A Zn atom (bonded to 4 O; 2.31 Å from the defect) at interstitial H (charge -1; as H on metal; nearest metals Zn at 1.6 Å, Zn at 1.9 Å, Zn at 2.1 Å, Zn at 2.3 Å and Zn at 3.0 Å) in In-Ga-Zn oxide (amorphous, 2:1:3 metal atomic ratio) was studied in r2SCAN meta-GGA (remark: such values missed their lab check; a learned potential made the glass; usually not the lowest form at this charge), where its ⁶⁷Zn quadrupole coupling constant (C_Q) equals -29.2 MHz and its electric-field-gradient (EFG) asymmetry η equals 0.35. Within HSE06 on r2SCAN geometries, a Zn atom (bonded to 4 O at 1.95 to 2.01 Å) in amorphous indium zinc oxide with an atomic In:Zn ratio of 1:5 (undefected host, quenched structure no. 2) (remark: such values missed their lab check; a learned potential made the glass; the sign means little, as η is near 1) is found to have a ⁶⁷Zn quadrupole coupling constant (C_Q) of -18.6 MHz.